| Crystal | System | Method | Remark | d_TS(Si-H), breaking bond [Å] | Modulus of the imaginary harmonic frequency of the transition structure on a rigid slab [cm⁻¹] | net Bader charge of the adsorbate at the transition state [e] | ΔE_ZPE‡ for the forward reaction [eV] |
|---|---|---|---|---|---|---|---|
| the reaction SiH3N(CH3)2* → SiH2N(CH3)2* + H* on Si-terminated CoSi2(111) precovered with 0.7 iPr-dad per nm² | 1.49 nm² cell, iPr-dad: 1,4-diisopropyl-1,4-diazabutadiene | rev-vdW-DF2 | the saddle is mainly another motion than the bond's breaking | 1.52 | 246 | -0.07 | -0.04 |
| dissociation of adsorbed SiH4 into adsorbed SiH3 and H on the Cl-covered, Si-terminated NiSi2(111) surface (9.5 Cl nm⁻²) | 1.15 nm² cell | rev-vdW-DF2 | the surface itself rearranges; the layer rearranges into a higher form than its reference, and a lower one may exist | 1.85 | 803 | -0.12 | -0.04 |
| reaction SiH4* → SiH3* + H* on Si-terminated IrSi(011) (axes b < a < c) precovered with 4.4 PF3 per nm² | 1.57 nm² cell | rev-vdW-DF2 | the saddle is mainly another motion than the bond's breaking | 1.52 | 17 | 0.07 | 0.00 |